First-principles data

We ran HSE06 on BaCu2S4Si (P3121) and found that its heat of formation is -1.11 eV per atom.
We ran r2SCAN on V3B4 (Immm) and found that its heat of formation is -0.88 eV per atom. When it is measured, the formation enthalpy is -486.6 kJ/mol (298 K).
When ordered In0.5Al0.5P (P-4m2) is calculated with r2SCAN, the heat of formation is -0.55 eV per atom.
When GeO8Sn6 (P63mc) is calculated with r2SCAN, the heat of formation is -1.45 eV per atom.
When NiPZr2 (P21/m) is calculated with r2SCAN, the heat of formation is -1.08 eV per atom.
When HgZn7Ti8N16 (P1) is calculated with r2SCANh, the heat of formation is -1.02 eV per atom.
When Al2B6Sc (P6/mmm) is calculated with r2SCAN+rVV10, the heat of formation is -0.35 eV per atom.
When LaTiO2N (I212121) is calculated with r2SCANh, the heat of formation is -3.03 eV per atom.
We ran HSE06 on Na2Ti3O7 (disodium trititanate) (P21/m) and found that its heat of formation is -2.89 eV per atom. As measured, it has a formation enthalpy of -850 kcal/mol (298 K).
When AsOY2 (R-3m) is calculated with r2SCAN+rVV10, the heat of formation is -2.29 eV per atom.
When Cd5Te4S (R3m) is calculated with r2SCAN, the heat of formation is -0.58 eV per atom.
We ran r2SCAN+rVV10 on AgBa (P63/mmc) and found that its heat of formation is -0.21 eV per atom.
When AsBiGa2 (I-42d) is calculated with r2SCAN+rVV10, the heat of formation is -0.19 eV per atom.
When Ag3Cd (I4/mmm) is calculated with r2SCAN, the heat of formation is -0.05 eV per atom.
When WGe2 (tungsten digermanide) (I4/mmm) is calculated with r2SCAN, the heat of formation is 0.13 eV per atom.
When Al2AuTi (P4/mmm) is calculated with r2SCAN, the heat of formation is -0.54 eV per atom.